Computed values

| Compound | Space group | Functional | Remark | Energy of mixing from TaVSi and TiVSi in the P4/nmm structure [meV/atom] |
|---|---|---|---|---|
| TaTiV2Si2 | No. 99 | optB86b-vdW | doubtful: it includes the strain energy of another functional's geometry | -17.04 |
| Ta3TiV4Si4 | No. 107 | r2SCAN | doubtful | -14.30 |